First-principles data

HSE06 hybrid DFT predicts that sodium cyanamide (Na₂CN₂) (space group C2/m) has a formation energy of -0.45 eV per atom. r2SCAN meta-GGA predicts that Pt₂LaH₂ (space group P6/mmm) has a formation energy of -0.74 eV per atom. DFT (PBE) gives chromium sulfur bromide (CrSBr) (space group P4₂/mmc) a formation energy of -0.73 eV per atom. DFT (PBE) predicts that Bi₄Pd₃Zr₃ (space group I-43d) has a formation energy of -0.44 eV per atom. r²SCAN+rVV10 gives BaBiO2I (space group P4/mmm) a formation energy of -1.94 eV per atom. r²SCAN+rVV10 gives W₃Se₂Br₁₂ (space group C2/m) a formation energy of -0.55 eV per atom. r2SCAN meta-GGA gives Fe₂CaSe₄ (space group Cccm) a formation energy of -0.91 eV per atom. r2SCAN meta-GGA gives Al₈CuTi₄ (space group Cmmm) a formation energy of -0.35 eV per atom.